wurtzite AlN, As-for-Al substitution, defect charge of +2 by GGA-PBEsol → distance between As and its 4 nearest N neighbours 1.83 Å, spring constant along the As–N axis for each of the 4 nearest N atoms 13.5 eV/Å²